Simulation summary

* single W adatom on Ru(0001) covered by one pseudomorphic Ag layer: r2SCAN+rVV10 (remark: this method missed its lab check on metal adatoms; the adatom is metastable, as it's lower once it enters or rearranges the surface; the added element's arrangement is assumed) adsorption energy from the free atom (negative if bound) -2.464 eV
* Pt/Cu(111) (single adatom): RPBE (remark: the same calculation in r2SCAN+rVV10 missed its lab check on metal adatoms) adsorption energy from the free atom (negative if bound) -3.832 eV
* single Ru adatom on Mo(110) with Sb in a quarter of its top layer: r2SCAN+rVV10 (remark: this method missed its lab check on metal adatoms; the adatom is partly embedded, or the surface buckles under it; the added element's arrangement is assumed) adsorption energy from the free atom (negative if bound) -5.203 eV
* Si/Ir(111) (single adatom): DFT-PBEsol (remark: not checked against measurements) adsorption energy from the free atom (negative if bound) -6.160 eV
* single W adatom on Ta(110) with In in a quarter of its top layer: RPBE (remark: the same calculation in r2SCAN+rVV10 missed its lab check on metal adatoms; the added element's arrangement is assumed) adsorption energy from the free atom (negative if bound) -5.494 eV
* a single Mo adatom on W(110) with Ge in a quarter of its top layer: r2SCAN+rVV10 (remark: this method missed its lab check on metal adatoms; the adatom is metastable, as it's lower once it enters or rearranges the surface; the added element's arrangement is assumed) adsorption energy from the free atom (negative if bound) -4.315 eV
* a single Co adatom on Co(0001): RPBE (remark: the same calculation in r2SCAN+rVV10 missed its lab check on metal adatoms) adsorption energy from the free atom (negative if bound) -3.358 eV